Calculated properties

Crystal; Space group; Case; Method; Remark; Result
water attack on Si(CH3)3-OCH2CH3 with Si–O bond rupture under aqueous conditions; -; direct mechanism in pure water, no adduct, 3 extra explicit H2O; B3LYP-D4/C-PCM; this method missed its lab check; Gibbs free energy rise ΔG (25 °C, between the two barrier-defining points of ωB97M-V) 148.3 kJ mol⁻¹
EtSH adsorbed on bare α-MoO3(010); -; coverage 0.77 per nm², intact; r²SCAN+rVV10; "not checked against measurements; the gap nearly closes, so it's sensitive to the cell and method"; adsorption energy (negative if bound) -0.27 eV
amorphous InGaZnO4; -; "O atom (bonded to 1 In and 2 Ga; 2.25 Å from the defect) at interstitial H (charge +1; as a hydroxyl; nearest metals Ga at 2.4 Å, Ga at 2.5 Å, Zn at 2.7 Å, Ga at 3.0 Å and Ga at 3.1 Å)"; r2SCAN; "not checked against measurements; a learned potential made the glass; without the cell's charged background, about 0.2 eV higher per unit of positive charge; with the core hole its sign may differ"; "initial-state O 1s core-level shift (CLS) from the mean O binding energy in the defect-free film -0.20 eV; defect-induced initial-state shift in the O 1s binding energy of the same atom -0.08 eV"
TaN; No. 187; F interstitial, energetically preferred site, F with 3 Ta and 6 N neighbors, HF as the F source, H2 released; r2SCAN; not checked against measurements; "heat of solution without zero-point correction 3.69 eV; heat of solution with zero-point correction 3.70 eV"
the gas-phase dissociative electron attachment e⁻ + GeMe3(NC4H8) → GeMe3⁻ + NC4H8; -; ligand: pyrrolidino; ωB97M-V//ωB97X-D3(BJ); not checked against measurements; Eth (thermochemical, 0 K) 2.00 eV
gas-phase dissociative ionization e⁻ + HfCp(OH) → HfCp⁺ + OH + 2 e⁻; -; -; r²SCAN-D4//ωB97X-D3(BJ); "not checked against measurements; a ground state's spin is unsure"; Eth (thermochemical, 0 K) 11.61 eV
monoclinic HfO2; -; Co-for-Hf substitution, charge +2, spin 3/2, about C1 symmetry, nucleus: Co with 6 O at 1.84 to 1.97 Å, part of the defect and with the most spin; PBEsol on HSE06 geometries; "transition-metal guests' couplings missed their lab check; a lower, rearranged state exists; the ground state is unsure; another electronic state than HSE06's; the orbital term is left out, and may be large"; "A_iso(⁵⁹Co) -63.2 MHz; ⁵⁹Co dipolar hyperfine term A_dip (A∥ = A_iso + 2A_dip) 25.5 MHz"
bare W(110); -; "surface W atom (bonded to 10 W, and to C of the adsorbate; level with the adsorbate-free surface's top heavy atom; one of 2 alike) beside the adsorbed product of the step Ru(dmbd)(CO)3 → Ru(dmbd)(CO)2* + CO* (dmbd = 2,3-dimethylbutadiene), coverage 0.88 per nm²"; RPBE ΔSCF on r²SCAN+rVV10 geometries; "its lab check passed, but had no case like this; the product may have lower forms"; "tungsten 4f7/2 electron binding energy below the Fermi level after calibration against a single experimental peak 30.99 eV; ΔEB(W 4f7/2) relative to the substrate line -0.40 eV"